First-principles data

r2SCAN+SOC predicts that a sheet of HfZrS2Te2 [C2/m] (2 layers) has a density of states within about 0.2 eV of the Fermi energy of 0.119 states/eV per atom.
DFT-r2SCAN predicts that Pt4NiAlCo4 [Cmmm] has a K0 of 207 GPa.
HSE06+D3(BJ) gives neutral V_S (site 2 of 6) in NbW3S6Te2 [Cm] (24-atom supercell) a density of states within about 0.4 eV of the Fermi energy of 0.226 states/eV per atom.
PET-OMat-S (machine-learned potential) predicts that Rh2AsBi [P21/c] (remark: without LO-TO splitting) has a highest phonon wavenumber at q = 0 (without LO–TO splitting) of 250 cm⁻¹.
HISS predicts that In_Au in Sr3Pt7Au2 [C2/m] (on 1 of 6 sublattice sites) has a density of states within about 0.4 eV of the Fermi energy of 0.383 states/eV per atom.
DFT-PBEsol predicts that neutral Si_Ge in Sn2GeSi [Ama2] (32-atom supercell) has a density of states within about 0.4 eV of the Fermi energy of 0.157 states/eV per atom.
HSEsol predicts that Nb3Cu [Pm-3n] has a density of states within about 0.4 eV of the Fermi energy of 0.977 states/eV per atom.
SevenNet-l3i5 (machine-learned potential) gives the (10-10) surface of MoNi3 [P63/mmc] (4.3 Å film) a surface energy γ of 2.00 J m-2.